DFT results

1. orthorhombic NiRh2O4 (space group Imma): r2SCAN+U modulus of rigidity 52 GPa, Young's modulus E 143 GPa
2. rhombohedral LiAc2TaO6 (space group R-3): PBE0 volume 13.2 A^3/atom